Computed values

When acetylacetone (enol) adsorbed on hydroxylated monoclinic HfO2(-111), with 2.3 terminal OH and 2.3 bridging OH per nm² (molecular adsorption, coverage 0.76 nm⁻²) is calculated with RPA@PBEsol//r²SCAN+rVV10 (remark: not checked against measurements; at best metastable, as a reacted form is lower in r2SCAN+rVV10; a bond of the surface opens), the adsorption energy (negative if bound) is -1.39 eV. When Mo(NtBu)2(NMe2)2 adsorbed on Si(100)-(2×1), with one OH and one H on each dimer, and every OH on the same side of the row (coverage 0.42 per nm², intact) is calculated with rev-vdW-DF2//r²SCAN+rVV10 (remark: not checked against measurements; at best metastable, as a reacted form is lower in r2SCAN+rVV10), the adsorption energy (negative if bound) is -0.91 eV. We ran ωB97M-V//r²SCAN+rVV10 on imidazole adsorbed on amorphous SiO2 with 4.1 OH per nm² (molecular adsorption, coverage 0.69 nm⁻²) (remark: the same calculation in r2SCAN+rVV10 missed its lab check; one small patch, and a learned potential made the glass; the surface is metastable, as it has a lower form) and found that its adsorption energy (negative if bound) is -1.26 eV. When SiCl4 adsorbed on chlorinated α-Al2O3(0001), with 5.1 terminal Cl and 5.1 bridging OH per nm² (coverage 0.73 per nm², intact) is calculated with r²SCAN+rVV10 (remark: not checked against measurements), the adsorption energy (negative if bound) is -0.23 eV. When atomic H adsorbed on amorphous Si3N4 with 4.3 F and 4.3 NH per nm² (0.86 adsorbates per nm²) is calculated with rev-vdW-DF2//r²SCAN+rVV10 (remark: not checked against measurements; one small patch, and a learned potential made the glass; the surface is metastable, as it has a lower form), the adsorption energy (negative if bound) is -0.82 eV and the adsorption energy (against half a free H2 molecule) is 1.61 eV. When Ru(Me-amd)2(CO)2 adsorbed on Ru(0001) precovered with 5.0 H per nm² (1.59 nm² cell, Me-amd: N,N'-dimethylacetamidinate) is calculated with optB88-vdW//rev-vdW-DF2 (remark: the same calculation in rev-vdW-DF2 missed its lab check on clean surfaces; the search may have missed a lower arrangement of the layer), the adsorption energy (negative if bound) is -3.50 eV and the change in adsorption energy from the clean surface (positive if weaker) is 0.01 eV. When atomic O adsorbed on fluorinated rutile TiO2(110), with 5.2 terminal F and 5.2 bridging F per nm² (0.87 adsorbates per nm²) is calculated with HSE06-D3//r²SCAN+rVV10 (remark: not checked against measurements; depends on the slab's thickness; the surface is metastable, as it has a lower form), the adsorption energy (negative if bound) is -1.03 eV and the adsorption energy (against half a free O2 molecule) is 1.68 eV.